{"formula": "surface-hydroxylated bixbyite-structured In2O3(111) bearing 3.4 bridge-bonded OH per nm²", "case": "Cl atom (in Cl3Hf; bonded to Hf, and to In of the surface) of reacted HfCl4 (split into Cl3Hf (on In and O) and Cl (on In)), surface coverage 0.56 nm⁻²", "xc": "HSE06 ΔSCF on r2SCAN+rVV10 geometries", "remark": "not checked against measurements; other products may be lower", "Cl 2p3/2 XPS chemical shift referenced to the Cl atom bonded to Hf in the free HfCl4 molecule [eV]": -3.46}
{"formula": "SiO2(101) (α-cristobalite, single SiOH: 4.9 nm⁻²)", "case": "Cl atom (bonded to Ta; Cl-Ta 2.25 Å) of intact adsorbed TaCl5, surface coverage 0.61 nm⁻²", "xc": "HSE06 ΔSCF on r2SCAN+rVV10 geometries", "remark": "not checked against measurements", "Cl 2p3/2 core-electron binding-energy shift relative to molecular TaCl5 in the gas phase, Cl bound to Ta, mean over 5 atoms [eV]": -0.64}
{"formula": "bare Si(100), with buckled dimers (p(2×2))", "case": "Cl atom (bonded to Ta; Cl-Ta 2.30 Å) of intact adsorbed TaCl5, coverage 0.85 per nm²", "xc": "PBEsol ΔSCF on r2SCAN+rVV10 geometries", "remark": "not checked against measurements; partly dissociated, with a bond stretched by over 18%; at best metastable, as a reacted form is lower; less sure, as electrons probably drifted into a level that the hole pulls down; a charge-transfer final state, so the main line may lie higher", "Cl 2p3/2 core-electron binding-energy shift relative to molecular TaCl5 in the gas phase, Cl bound to Ta, mean over 5 atoms [eV]": -1.84}
{"formula": "(2×2) phase of fcc-site O on Ir(111) at 1/4 ML coverage", "case": "Cl atom (bonded to Ge; 2.1 Å above the adsorbate-free surface's top heavy atom; one of 2 alike) of intact adsorbed GeCl4, surface coverage 0.98 nm⁻²", "xc": "RPBE ΔSCF on r2SCAN+rVV10 geometries", "remark": "not checked against measurements; at best metastable, as a reacted form is lower", "Cl 2p3/2 binding energy shift relative to Cl bonded to Ge in gas-phase GeCl4 (work function of the adsorbate-free surface added) [eV]": -2.66}